Q: What does LAK on r2SCAN geometries give for an O atom (bonded to 1 In and 2 Zn; to 1 In and 3 Zn without the defect; 2.11 Å from the defect) at an O vacancy (charge +2; the missing O was bonded to 1 In, 1 Ga and 2 Zn; nearest metals In at 2.2 Å, Ga at 2.4 Å, Zn at 2.4 Å, Zn at 2.5 Å and In at 3.6 Å) in amorphous InGaZnO4 (cooled at 270 K/ps) (remark: such values missed their lab check; a learned potential made the glass)?
A: The ¹⁷O quadrupole coupling constant (C_Q) is 4.61 MHz.